{"formula": "InAuSTe", "sg": "Cc", "xc": "HSE06", "⟨d⟩ from the Au site to its 4 NNs [angstrom]": 2.981}
{"formula": "Au2SiSe3", "sg": "Cc", "xc": "HSE06", "⟨d⟩ from the Au site to its 4 NNs [angstrom]": 2.682}